We ran r2SCAN+rVV10 shifted to the HSE06 gap on Se6TeTi2 [#12] and found that its refractive index at long wavelengths is 4.32, its electronic permittivity is 18.7, its refractive index at 589 nm is 3.18, its birefringence at long wavelengths is 1.763, its birefringence at 589 nm is 0.916 and its onset of direct absorption at 1 per μm is 0.80 eV.

We ran r2SCAN shifted to the HSE06 gap on GeO12P3Ta [#161] and found that its refractive index at long wavelengths is 1.68, its electronic permittivity is 2.83, its refractive index at 589 nm is 1.71, its birefringence at long wavelengths is 0.014, its birefringence at 589 nm is 0.016 and its Abbe number is 44.

We ran r2SCAN shifted to the HSE06 gap on 12R-AlF6K2Li and found that its refractive index at long wavelengths is 1.40, its electronic permittivity is 1.97, its refractive index at 589 nm is 1.41, its birefringence at long wavelengths is 0.001, its birefringence at 589 nm is 0.001 and its Abbe number is 140. When AlF6K2Li (phase not stated) is measured, the refractive index is 1.39 (single crystal, at 589 nm, along c).

When Rb2Nd(NO3)5·4H2O [#9] is calculated with r2SCAN shifted to the HSE06 gap, the refractive index at long wavelengths is 1.57, the electronic permittivity is 2.46, the refractive index at 589 nm is 1.59, the birefringence at long wavelengths is 0.042, the birefringence at 589 nm is 0.044 and the Abbe number is 45.